{"formula": "a shorted capacitor of tetragonal (P4mm) PbZr0.5Ti0.5O3 (001) between TiN(001) electrodes", "case": "16 cation planes thick, ending in (Zr,Ti)O2 below and PbO above, ordered alloy, rock-salt TiN strained to fit the film, abrupt single-domain model, at the bottom electrode", "xc": "r²SCAN+rVV10", "remark": "this method missed its lab check; the electrode is strained by up to 5.5%; sensitive to spin; carriers spilled into the film in r2SCAN+rVV10, so barriers and fields reflect a pinned band edge, not the interface; includes any change in the interface's bonding", "effective charge-screening length l_eff [Å]": 0.033}